DFT results

| Crystal | Space group | Functional | Result | experimental value |
|---|---|---|---|---|
| tetragonal Na2Rb2PBr | #99 | DFT-PBE | density 2.672 g/cm3; avg. NN distance r_NN 3.113 Å; lattice constant a 5.081 Å; unit-cell parameter c 7.892 Å; d_avg (Rb site to first-shell neighbours) 3.857 Å | - |
| rhombohedral In5PBiSb3 | #160 | DFT-PBEsol | density 5.879 g/cm3; avg. NN distance r_NN 2.747 Å; lattice constant a 4.547 Å; unit-cell parameter c 55.81 Å; average nearest-neighbor distance at the 4-coordinate Bi site 2.860 Å | - |
| tetragonal ordered Hf0.75Zr0.25O2 | #115 | DFT-PBEsol | density 9.537 g/cm3; avg. NN distance r_NN 2.068 Å; lattice constant a 3.570 Å; unit-cell parameter c 10.31 Å; average nearest-neighbor distance at the 4-coordinate Zr site 2.073 Å | - |
| trigonal MgCd2F6 | #164 | DFT-PBEsol | density 5.530 g/cm3; avg. NN distance r_NN 2.205 Å; lattice constant a 3.740 Å; unit-cell parameter c 9.000 Å; average nearest-neighbor distance at the 8-coordinate Mg site 2.195 Å | - |
| hexagonal ordered Ru2Ge0.5Si0.5 | #187 | DFT-PBEsol | density 10.44 g/cm3; avg. NN distance r_NN 2.480 Å; lattice constant a 4.203 Å; unit-cell parameter c 5.250 Å; d_avg (Ru site to first-shell neighbours) 2.697 Å | - |
| rhombohedral TiScCN | #160 | DFT-PBE | density 4.528 g/cm3; avg. NN distance r_NN 2.181 Å; lattice constant a 3.124 Å; unit-cell parameter c 15.47 Å; average nearest-neighbor distance at the 6-coordinate Sc site 2.268 Å | - |
| orthorhombic TiZrCa2O6 | #25 | DFT-PBE | density 3.787 g/cm3; avg. NN distance r_NN 2.002 Å; lattice constant a 3.891 Å; unit-cell parameter b 7.736 Å; unit-cell parameter c 4.592 Å; average nearest-neighbor distance at the 12-coordinate Ca site 2.857 Å | - |
| orthorhombic CoIrRuTa | #47 | DFT-r2SCAN | density 16.03 g/cm3; avg. NN distance r_NN 2.677 Å; lattice constant a 3.768 Å; unit-cell parameter b 3.803 Å; unit-cell parameter c 3.854 Å; average nearest-neighbor distance at the 12-coordinate Ta site 2.693 Å | - |
| tetragonal Sn4NiCo | #129 | DFT-PBE | density 8.056 g/cm3; avg. NN distance r_NN 2.692 Å; lattice constant a 4.425 Å; unit-cell parameter c 12.47 Å; d_avg (Sn site to first-shell neighbours) 2.886 Å | - |
| rhombohedral Mo3N2 | #166 | DFT-PBE | density 9.214 g/cm3; avg. NN distance r_NN 2.156 Å; lattice constant a 2.833 Å; unit-cell parameter c 24.57 Å; d_avg (Mo site to first-shell neighbours) 2.174 Å | - |
| rhombohedral CuAl | #166 | DFT-PBEsol | density 5.614 g/cm3; avg. NN distance r_NN 2.586 Å; lattice constant a 2.753 Å; unit-cell parameter c 12.24 Å; average nearest-neighbor distance at the 12-coordinate Al site 2.670 Å | CuAl (body-centered orthorhombic): density 5.13 g/cm³ |
| monoclinic Sb2Sc2Se3Te3 | #6 | PBE+D3(BJ) | density 6.242 g/cm3; avg. NN distance r_NN 2.842 Å; lattice constant a 11.35 Å; unit-cell parameter b 3.921 Å; unit-cell parameter c 11.39 Å; β (conventional cell) 90.51 degrees | - |
| SnPbSi2O8 | Pmmm | DFT-PBEsol | density 6.819 g/cm3; avg. NN distance r_NN 1.848 Å; lattice constant a 2.988 Å; unit-cell parameter b 6.367 Å; unit-cell parameter c 6.529 Å; average nearest-neighbor distance at the 6-coordinate Pb site 2.110 Å | - |
| NdYLu2O6 | R32 | DFT-PBEsol | density 8.225 g/cm3; avg. NN distance r_NN 2.169 Å; lattice constant a 5.809 Å; unit-cell parameter c 14.07 Å; average nearest-neighbor distance at the 3-coordinate Nd site 2.239 Å | - |
| Ir2GaBi | P-6m2 | DFT-PBE | density 14.20 g/cm3; avg. NN distance r_NN 2.644 Å; lattice constant a 3.990 Å; unit-cell parameter c 5.622 Å; average nearest-neighbor distance at the 6-coordinate Bi site 2.758 Å | - |
| Ga5P3As2 | R3m | DFT-PBEsol | density 4.657 g/cm3; avg. NN distance r_NN 2.376 Å; lattice constant a 3.907 Å; unit-cell parameter c 47.87 Å; average nearest-neighbor distance at the 4-coordinate Ga site 2.393 Å | - |